{"formula": "clean ruthenium (0001) surface", "case": "reaction Hf(OiPr)4 → C12H27HfO4* + H* (by C-H scission; Hf(OiPr)4 = tetraisopropoxohafnium) at a full inhibitor layer of (dimethylamino)trimethylsilane (bound by SiMe3(NMe2) → SiC5H14N* + ½ H2; 1.9 per nm²), 1.57 nm² cell, gas at 10 Pa", "xc": "transition-state theory on rev-vdW-DF2//r²SCAN+rVV10", "remark": "not checked against measurements; an unconfirmed saddle; the inhibitors move aside, over an unknown barrier; with estimated vibrations", "Arrhenius activation energy of the surface reaction starting from the adsorbed state at 250 °C [eV]": 0.73, "lg(k/s⁻¹) for the reaction starting from the adsorbed state, 250 °C": 4.4}
{"formula": "disordered RuO2 layer on Ru(0001), with 3.8 OH per nm² (a model of ruthenium's native oxide)", "case": "reaction [C4H11O3P]* + Ru(tmm)(CO)3 → [C4H11O3P]Ru(tmm)(CO)2* + CO (Ru(tmm)(CO)3 = tricarbonyl(trimethylenemethane)ruthenium) at a full inhibitor layer of butylphosphonic acid (bound by BuPO3H2 + OH* → PC4H10O3* + H2O; 3.8 per nm²), less one molecule per cell,, 1.57 nm² cell, gas at 10 Pa", "xc": "transition-state theory on rev-vdW-DF2//r²SCAN+rVV10", "remark": "not checked against measurements; an unconfirmed saddle; its electronic state is in doubt; one patch of a glass that a learned potential made; the reference layer relaxed to a lower form; the separated products may be too high; with estimated vibrations", "lg(r_net / s⁻¹) per site, competing pathways excluded, T = 150 °C": -18.0, "lg(r_net / s⁻¹) per site, competing pathways excluded, T = 250 °C": -14.8, "lg(r_net / s⁻¹) per site, competing pathways excluded, T = 350 °C": -12.6}
{"formula": "clean tungsten (110) surface", "case": "AlCl3 adsorbed on a full inhibitor layer of aniline (bound by aniline → C6H6N* + ½ H2; 2.7 per nm²), less one molecule per cell,, 1.48 nm² cell", "xc": "r²SCAN+rVV10", "d_min(Cl_molecule–W_surface) [angstrom]": 2.66, "d_min(Al_molecule–W_surface) [angstrom]": 2.60, "height of the precursor's Al relative to the undisturbed layer's topmost non-H atom [angstrom]": -0.2, "net QTAIM (Bader) charge of the adsorbed species [e]": -0.40}
{"formula": "hexagonal La2O3(0001) surface with a hydroxyl density of 10.0 OH/nm²", "case": "reaction [C4H9S]* + Hf(NMe2)4 → NMe2* + [C4H9S]Hf(NMe2)3 (Hf(NMe2)4 = tetrakis(dimethylamido)hafnium) at a full inhibitor layer of butanethiol (bound by BuSH + OH* → C4H9S* + H2O; 5.8 per nm²), 1.20 nm² cell", "xc": "optB88-vdW//r²SCAN+rVV10", "remark": "not checked against measurements; from a constrained structure, not a true saddle; the slab has a lower form; the surface has many forms, and lower ones may exist", "ETS relative to the separated reactants [eV]": 9.16, "ETS − EIS, with the adsorbed state as initial state (IS) [eV]": 10.02}
{"formula": "clean molybdenum (110) surface", "case": "(cyclopentadienyl)indium adsorbed on a full inhibitor layer of aniline (bound by aniline → C6H6N* + ½ H2; 2.6 per nm²), less one molecule per cell,, 1.54 nm² cell", "xc": "transition-state theory on optB88-vdW//r²SCAN+rVV10", "remark": "not checked against measurements; with estimated vibrations", "Arrhenius activation energy for molecular desorption (250 °C) [eV]": 1.68, "log10 of the molecular desorption rate constant in s⁻¹ at 150 °C": -2.5, "log10 of the molecular desorption rate constant in s⁻¹ at 250 °C": 1.3, "log10 of the molecular desorption rate constant in s⁻¹ at 350 °C": 3.9}
{"formula": "TiN(100) (clean surface)", "case": "reaction MoCl5 → MoCl4* + Cl* at a full inhibitor layer of p-toluidine (bound by toluidine → C7H8N* + ½ H2; 5.6 per nm²), 1.78 nm² cell", "xc": "rev-vdW-DF2//r²SCAN+rVV10", "remark": "not checked against measurements; the top may be a constrained point on the way into the layer", "ETS relative to the separated reactants [eV]": 6.16, "increase in TS energy caused by the inhibitor, relative to the uninhibited surface, each at its best site [eV]": 10.99}
{"formula": "amorphous HfO2 with 6.7 OH per 100 Å² of surface", "case": "HfCl4 adsorbed on a full inhibitor layer of pinacolborane (bound by HBpin + H* → BC6H12O2* + H2; 3.3 per nm²), less one molecule per cell,, 1.19 nm² cell", "xc": "HSE06-D3(BJ)//r²SCAN+rVV10", "remark": "not checked against measurements; it binds more strongly between the inhibitors; one patch of a glass that a learned potential made", "non-dissociative adsorption energy (negative if bound) [eV]": -0.76}
{"formula": "pristine cubic TaN(100), distorted", "case": "reaction HfCp2Cl2 → Hf(C5H5)Cl2* + C5H5* (HfCp2Cl2 = dichlorobis(cyclopentadienyl)hafnium), 1.54 nm² cell", "xc": "r²SCAN+rVV10", "remark": "not checked against measurements; a structure isn't fully relaxed; the ideal slab's distortion is peculiar to this cell", "ΔE, separated reactants → adsorbed products, annealed surface [eV]": -2.90}
{"formula": "hydroxylated monoclinic ZrO2(-111), with 4.5 bridging OH per nm², carrying the product of O-H* + MoCp2H2 → O-MoH2(C5H5)* + CpH", "case": "reaction MoH2(C5H5)* + H2 → MoH3(C5H5)* + H* (with that H on an atom that held the fragment), 1.33 nm² cell, gas at 10 Pa", "xc": "transition-state theory on ωB97M-V//r²SCAN+rVV10", "remark": "not checked against measurements; a higher saddle may lie on the way; an unconfirmed saddle; from a constrained structure, not a true saddle", "Arrhenius activation energy of the surface reaction starting from the adsorbed state at 250 °C [eV]": 0.48, "lg(k/s⁻¹) for the reaction starting from the adsorbed state, 250 °C": 6.6, "decadic logarithm of the reverse reaction rate constant, k in s⁻¹, at 250 °C": 1.9, "log10 of the forward rate per site in s⁻¹ at 250 °C, ignoring the reverse reaction": -1.0}
{"formula": "amorphous SiO2 with 4.1 OH per 100 Å² of surface", "case": "reaction Si(OH)(OtBu)3 → C12H27O4Si* + H* (by O-H scission, and then H2O leaves to the gas; Si(OH)(OtBu)3 = tris(tert-butoxy)(hydroxy)silane) at a full inhibitor layer of (dimethylamino)trimethylsilane (bound by SiMe3(NMe2) + H* → SiC3H9* + C2H7N; 2.8 per nm²), 1.45 nm² cell", "xc": "rev-vdW-DF2//r²SCAN+rVV10", "remark": "not checked against measurements; one patch of a glass that a learned potential made; the slab has a lower form", "energy of the adsorbed products relative to the separated reactants [eV]": 2.40, "E(separated products) − E(separated reactants) [eV]": 2.46}
{"formula": "amorphous MoO3 with 4.1 OH per nm² (a model of molybdenum's native oxide)", "case": "reaction [C5H4N]H* + Hf(NMe2)4 → [C5H4N]Hf(NMe2)3* + HNMe2 (Hf(NMe2)4 = tetrakis(dimethylamido)hafnium) at a full inhibitor layer of pyridine (bound by pyridine → C5H4N* + H*; 2.0 per nm²), 1.46 nm² cell, gas at 10 Pa", "xc": "transition-state theory on HSE06-D3(BJ)//r²SCAN+rVV10", "remark": "not checked against measurements; from a constrained structure, not a true saddle; its electronic state is in doubt; one patch of a glass that a learned potential made; with estimated vibrations", "lg(k/s⁻¹) for the reaction starting from the adsorbed state, 250 °C": 7.5}
{"formula": "Si0.5Ge0.5(100) with Si–Ge dimers each carrying OH on the Si and H on the Ge, the OH alternating sides along the row", "case": "bis(ethylcyclopentadienyl)ruthenium adsorbed on a full inhibitor layer of (dimethylamino)trimethylsilane (bound by SiMe3(NMe2) + H* → SiC3H9* + C2H7N; 3.3 per nm²), 1.22 nm² cell, gas at 10 Pa", "xc": "transition-state theory on optB88-vdW//r²SCAN+rVV10", "remark": "not checked against measurements; one random arrangement of the alloy; with estimated vibrations", "log10 of the fractional coverage of physisorbed or chemisorbed intact molecules in equilibrium with the gas at 250 °C, not counting reactions": -7.9}
{"formula": "amorphous Al2O3 with 7.2 OH per nm², carrying the product of O-H* + RuCpEt(CO)2 → O-RuEt(CO)2* + CpH", "case": "H2 adsorbed, 1.11 nm² cell", "xc": "transition-state theory on HSE06-D3(BJ)//r²SCAN+rVV10", "remark": "not checked against measurements; one patch of a glass that a learned potential made; the precursor's own reaction is doubtful; the slab has a lower form", "log10 of the molecular desorption rate constant in s⁻¹ at 150 °C": 12.6, "log10 of the molecular desorption rate constant in s⁻¹ at 250 °C": 12.6, "log10 of the molecular desorption rate constant in s⁻¹ at 350 °C": 12.6, "log10 of the molecular desorption rate constant in s⁻¹ at 450 °C": 12.5}
{"formula": "β-Si3N4(0001) (surface coverage per nm²: 6.0 Cl, 6.0 NH)", "case": "reaction N-H* + HfCl4 → N-HfCl3* + HCl, 1.50 nm² cell, gas at 10 Pa", "xc": "transition-state theory on HSE06-D3(BJ)//r²SCAN+rVV10", "remark": "r2SCAN+rVV10 missed its lab check on sticking probabilities; a lower path may exist; with estimated vibrations", "lg(r_net / s⁻¹) per site, competing pathways excluded, T = 150 °C": -38.0, "lg(r_net / s⁻¹) per site, competing pathways excluded, T = 250 °C": -30.8, "lg(r_net / s⁻¹) per site, competing pathways excluded, T = 350 °C": -25.9, "lg(r_net / s⁻¹) per site, competing pathways excluded, T = 450 °C": -22.4}
{"formula": "amorphous WO3 with 4.1 OH per nm² (a model of tungsten's native oxide), carrying the product of O-H* + RuCpEt(CO)2 → O-Ru(C5H5)(CO)2* + C2H6", "case": "H2 adsorbed, 1.46 nm² cell", "xc": "r²SCAN+rVV10", "remark": "one patch of a glass that a learned potential made; the precursor's own reaction is doubtful", "d_min(H_mol–H_surf) [angstrom]": 2.04, "net QTAIM (Bader) charge of the adsorbed species [e]": 0.01}
{"formula": "amorphous TiO2 with 4.1 OH per nm², carrying the product of O-H* + Mo(MeCp)(CO)2(NO) → O-Mo(CO)2(NO)* + MeCpH", "case": "H2 adsorbed, 1.46 nm² cell, gas at 10 Pa", "xc": "transition-state theory on r²SCAN+rVV10", "remark": "not checked against measurements; one patch of a glass that a learned potential made; with estimated vibrations", "log10 of the fractional coverage of physisorbed or chemisorbed intact molecules in equilibrium with the gas at 250 °C, not counting reactions": -9.3}
{"formula": "clean copper (100) surface", "case": "RuO4 adsorbed, 1.01 nm² cell", "xc": "rev-vdW-DF2//r²SCAN+rVV10", "remark": "this method missed its lab check on desorption", "non-dissociative adsorption energy (negative if bound) [eV]": -2.63}
{"formula": "germanium (100) surface, 2×1 dimer reconstruction, with one hydrogen atom on each dimer atom", "case": "reaction Ge-H* + SiHCl3 → Ge-Cl* + SiH2Cl2, 1.28 nm² cell", "xc": "optB88-vdW//r²SCAN+rVV10", "remark": "not checked against measurements", "energy of the adsorbed products relative to the separated reactants [eV]": -0.29, "E(separated products) − E(separated reactants) [eV]": 0.04, "desorption energy of the gaseous by-product [eV]": 0.33}
{"formula": "clean platinum (111) surface", "case": "H2 adsorbed on a full inhibitor layer of trimethoxy(propyl)silane (bound by Si(nPr)(OMe)3 → SiC6H15O3* + ½ H2; 1.8 per nm²), 1.67 nm² cell", "xc": "r²SCAN+rVV10", "d_min(H_mol–H_surf) [angstrom]": 2.17, "net QTAIM (Bader) charge of the adsorbed species [e]": -0.01}
{"formula": "TiN(111), with a full layer of NH in the places of the next N versus amorphous SiO2 with 4.1 OH per nm²", "case": "initial uptake of Mo(CO)6 with no inhibitor, precursor at 10 Pa", "xc": "transition-state theory on optB88-vdW//r²SCAN+rVV10 (no better than guessing on published processes)", "remark": "r2SCAN+rVV10 missed its lab check on sticking probabilities; first steps on ideal surfaces, not a film's selectivity; one patch of a glass that a learned potential made; the slab has a lower form; this approach missed its lab check on selectivity; uptake on NH-covered TiN may be too low", "base-10 logarithm of the ratio of the uptake rate on NH-covered TiN to that on SiO2 at 150 °C": -4.8, "base-10 logarithm of the ratio of the uptake rate on NH-covered TiN to that on SiO2 at 250 °C": -3.6, "base-10 logarithm of the ratio of the uptake rate on NH-covered TiN to that on SiO2 at 350 °C": -2.8}